Computed values

When gaseous MoF4Cl2 (name: dichlorotetrafluoromolybdenum) is calculated with ωB97X-D3(BJ), the Mo-F distance (center to ligand) is 1.823 Å, the Mo-Cl distance (center to ligand) is 2.253 Å, the Cl-Mo-Cl angle is 180 degrees, the Cl-Mo-F angle is 90 degrees, the smallest F-Mo-F angle is 90 degrees and the largest F-Mo-F angle is 180 degrees. When the insertion MoF$_{6}$(g) + SiCl$_{2}$(g) → Mo(SiCl$_{2}$F)F$_{5}$(g) is calculated with ωB97X-D3(BJ) (remark: a species has a lower, rearranged form), the Mo-F distance (broken bond, in the product) is 3.33 Å, the Mo-F Mayer bond order (broken bond, in the product) is 0.00, the Mo-Si distance (new bond in the product) is 2.53 Å, the Mo-Si Mayer bond order (new bond in the product) is 0.86, the Si-F distance (new bond in the product) is 1.58 Å and the Si-F Mayer bond order (new bond in the product) is 1.20. When gaseous MoF2(NH2) (name: amidodifluoromolybdenum) is calculated with ωB97X-D3(BJ), the Mo-F distance (center to ligand) is 1.880 Å, the Mo-N distance is 1.915 Å, the F-Mo-F angle is 123 degrees and the F-Mo-N angle is 119 degrees. When the reactant complex of the gas-phase reaction MoOF4 + Si(OH)(OSiH3)3 → MoO(OH)F3 + SiF(OSiH3)3 (singlet; second reactant: a molecular model of a lone silanol; surface modeled: silica) is calculated with ωB97X-D3(BJ), the Mo-F distance (bond that the reaction breaks) is 1.86 Å, the Mo-F Mayer bond order (bond that the reaction breaks) is 0.85, the Si-O distance (bond that the reaction breaks) is 1.67 Å, the Si-O Mayer bond order (bond that the reaction breaks) is 1.03, the Mo-O distance (bond that the reaction forms) is 2.36 Å and the Mo-O Mayer bond order (bond that the reaction forms) is 0.24. When the reactant complex for MoOF$_{4}$(g) + Si(OCH$_{3}$)(OSiH$_{3}$)$_{3}$(g) → MoO(OSi(OSiH$_{3}$)$_{3}$)F$_{3}$(g) + CH$_{3}$F(g) (singlet; second reactant: a molecular model of a methoxy group; surface modeled: silica) is calculated with ωB97X-D3(BJ), the Mo-F distance (bond that the reaction breaks) is 1.85 Å, the Mo-F Mayer bond order (bond that the reaction breaks) is 0.91, the C-O distance (bond that the reaction breaks) is 1.44 Å, the C-O Mayer bond order (bond that the reaction breaks) is 0.82, the Mo-O distance (bond that the reaction forms) is 2.39 Å and the Mo-O Mayer bond order (bond that the reaction forms) is 0.22. When the gas-phase reaction MoF6 + Si(NH2)(OSiH3)3 → Mo(NHSi(OSiH3)3)F5 + HF (second reactant: a molecular model of an amino group on oxide; surface modeled: silicon oxynitride) is calculated with ωB97X-D3(BJ), the Mo-F distance (reacting bond in the first reactant) is 1.82 Å, the Mo-F Mayer bond order (reacting bond in the first reactant) is 0.97, the Hirshfeld charge on the Mo in the first reactant is 1.15 e, the H-N distance (reacting bond in the second reactant) is 1.01 Å and the H-N Mayer bond order (reacting bond in the second reactant) is 0.93. We ran ωB97X-D3(BJ) on vapor-phase ligand exchange between MoO$_{2}$F$_{2}$ and SiH$_{3}$N(CH$_{3}$)$_{2}$ giving MoO$_{2}$(N(CH$_{3}$)$_{2}$)F and SiH$_{3}$F and found that its Mo-F distance (reacting bond in the first reactant) is 1.84 Å, its Mo-F Mayer bond order (reacting bond in the first reactant) is 0.82, its Hirshfeld charge on the Mo in the first reactant is 1.10 e, its Si-N distance (reacting bond in the second reactant) is 1.72 Å, its Si-N Mayer bond order (reacting bond in the second reactant) is 1.11 and its Hirshfeld charge on the Si in the second reactant is 0.34 e. When the precursor complex for gas-phase conversion of MoOF$_{4}$ and C$_{6}$H$_{5}$OH into MoO(OC$_{6}$H$_{5}$)F$_{3}$ and HF (singlet; second reactant: a molecular model of a phenolic hydroxyl; surface modeled: an oxidised carbon mask, or a resist) is calculated with ωB97X-D3(BJ), the Mo-F distance (bond that the reaction breaks) is 1.86 Å, the Mo-F Mayer bond order (bond that the reaction breaks) is 0.87, the H-O distance (bond that the reaction breaks) is 0.97 Å, the H-O Mayer bond order (bond that the reaction breaks) is 0.93, the Mo-O distance (bond that the reaction forms) is 2.43 Å and the Mo-O Mayer bond order (bond that the reaction forms) is 0.24. We ran ωB97X-D3(BJ) on the gas-phase reaction MoOF4 + cyclo[OSiH2OSiH2OSiH2OSiH2] → MoO(OSiH2OSiH2OSiH2OSiH2F)F3 (second reactant: a molecular model of a siloxane ring of four Si; surface modeled: silica) (remark: the new group bends back onto the metal, which a surface may not allow) and found that its Mo-F distance (broken bond, in the product) is 4.87 Å, its Mo-F Mayer bond order (broken bond, in the product) is 0.00, its Mo-O distance (new bond in the product) is 1.84 Å, its Mo-O Mayer bond order (new bond in the product) is 1.01, its Si-F distance (new bond in the product) is 1.60 Å and its Si-F Mayer bond order (new bond in the product) is 1.09. When gaseous MoF3 is calculated with PBE0-D3(BJ), the Mo-F distance (centre to ligand) is 1.852 Å, the intrinsic atomic orbital charge on the central Mo is 1.51 e and the Bader charge on the central Mo is 1.95 e. When the vapor-phase conversion of MoF$_{6}$ and SiH$_{3}$ into MoF$_{5}$ and SiH$_{3}$F by an abstraction mechanism is calculated with ωB97X-D3(BJ), the Mo-F distance (reacting bond in the first reactant) is 1.82 Å, the Mo-F Mayer bond order (reacting bond in the first reactant) is 0.97 and the Hirshfeld charge on the Mo in the first reactant is 1.15 e. When the complex of MoF$_{4}$ with CH$_{3}$F produced in the gas-phase abstraction reaction between MoF$_{5}$ and CH$_{3}$ (multiplicity = 3) is calculated with ωB97X-D3(BJ), the Mo-F distance (bond that the reaction breaks) is 2.28 Å, the Mo-F Mayer bond order (bond that the reaction breaks) is 0.18, the C-F distance (bond that the reaction forms) is 1.42 Å and the C-F Mayer bond order (bond that the reaction forms) is 0.75. When the gas-phase formation of Mo(SiCl$_{3}$)F$_{5}$ and HF from MoF$_{6}$ and SiHCl$_{3}$ by silylation is calculated with ωB97X-D3(BJ), the Mo-F distance (reacting bond in the first reactant) is 1.82 Å, the Mo-F Mayer bond order (reacting bond in the first reactant) is 0.97, the Hirshfeld charge on the Mo in the first reactant is 1.15 e, the H-Si distance (reacting bond in the second reactant) is 1.47 Å and the H-Si Mayer bond order (reacting bond in the second reactant) is 0.94. When gaseous MoF2 (name: molybdenum difluoride) is calculated with ωB97X-D3(BJ), the Mo-F distance (center to ligand) is 1.879 Å and the F-Mo-F angle is 134 degrees. When the MoOF$_{4}$ + Al(CH$_{3}$)$_{3}$ → MoO(CH$_{3}$)F$_{3}$ + Al(CH$_{3}$)$_{2}$F ligand-exchange transition state in the gas phase (singlet PES, step 2/2) is calculated with ωB97X-D3(BJ), the Mo-F distance (bond that the reaction breaks) is 2.40 Å, the Mo-F Mayer bond order (bond that the reaction breaks) is 0.21, the Al-C distance (bond that the reaction breaks) is 2.51 Å, the Al-C Mayer bond order (bond that the reaction breaks) is 0.18, the Mo-C distance (bond that the reaction forms) is 2.19 Å and the Mo-C Mayer bond order (bond that the reaction forms) is 0.98. We ran ωB97X-D3(BJ) on the gas-phase silylation MoO2F2 + SiH4 → MoO2(SiH3)F + HF and found that its Mo-F distance (reacting bond in the first reactant) is 1.84 Å, its Mo-F Mayer bond order (reacting bond in the first reactant) is 0.82, its Hirshfeld charge on the Mo in the first reactant is 1.10 e, its H-Si distance (reacting bond in the second reactant) is 1.48 Å and its H-Si Mayer bond order (reacting bond in the second reactant) is 0.96. We ran ωB97X-D3(BJ) on gaseous MoF4(OH)⁺ (singlet, cation of: tetrafluoro(hydroxo)molybdenum) (remark: a structure keeps a stray imaginary mode) and found that its Mo-F distance (center to ligand) is 1.785 Å, its Mo-O distance is 1.728 Å, its smallest F-Mo-F angle is 85 degrees, its largest F-Mo-F angle is 148 degrees, its smallest F-Mo-O angle is 106 degrees and its largest F-Mo-O angle is 107 degrees. When the MoOF$_{4}$ + HI → MoOF$_{3}$I + HF protolysis transition state in the gas phase (on the S = 0 spin surface) is calculated with ωB97X-D3(BJ), the Mo-F distance (breaking bond) is 2.07 Å, the Mo-F Mayer bond order (breaking bond) is 0.48, the H-I distance (breaking bond) is 1.86 Å, the H-I Mayer bond order (breaking bond) is 0.53, the Mo-I distance (forming bond) is 3.00 Å and the Mo-I Mayer bond order (forming bond) is 0.62. We ran ωB97X-D3(BJ) on the MoF$_{6}$ + SiCl$_{4}$ → MoClF$_{5}$ + SiCl$_{3}$F ligand-exchange transition state in the gas phase (on the S = 0 spin surface) and found that its Mo-F distance (breaking bond) is 2.19 Å, its Mo-F Mayer bond order (breaking bond) is 0.33, its Si-Cl distance (breaking bond) is 2.33 Å, its Si-Cl Mayer bond order (breaking bond) is 0.62, its Mo-Cl distance (forming bond) is 2.49 Å and its Mo-Cl Mayer bond order (forming bond) is 0.78. When the product complex of the gas-phase ligand exchange MoF6 + Al(N(CH3)2)3 → Mo(N(CH3)2)F5 + Al(N(CH3)2)2F (multiplicity: singlet) is calculated with ωB97X-V, the Mo-F distance (bond that the reaction breaks) is 3.65 Å, the Mo-F Mayer bond order (bond that the reaction breaks) is 0.00, the Al-N distance (bond that the reaction breaks) is 3.52 Å, the Al-N Mayer bond order (bond that the reaction breaks) is 0.00, the Mo-N distance (bond that the reaction forms) is 1.88 Å and the Mo-N Mayer bond order (bond that the reaction forms) is 1.38.